Q: What does DFT-PBEsol give for tetragonal hafnium zirconium niobium oxide (Hf2ZrNbO8) in P-4m2 (+1.2% biaxial strain in the (001) plane)?
A: The average volume per atom is 10.9 Å^3/atom.

Task: estimate the HSE06@PBE result for monoclinic Zn2SSe in Cm.
Answer: theoretical band-gap energy 2.79 eV

Q: What does DFT-r2SCAN give for monoclinic K2SnGeCl6 in Pm (+1.5% biaxial strain in the (100) plane, other dimensions held) (remark: doubtful)?
A: The hole effective mass m_h* harmonically averaged over directions is 0.966 m₀.

Q: What does DFT-PBE give for rhombohedral lithium scandium sulfide (LiScS2) in R-3m?
A: The elastic constant C33 is 88.34 GPa, the elastic constant C44 is 26.41 GPa, the ν_H is 0.226, the polycrystalline longitudinal sound velocity is 6.255 km s⁻¹, the transverse sound velocity v_t of the polycrystalline aggregate is 3.723 km s⁻¹ and the Debye temperature from elastic constants is 468.2 K.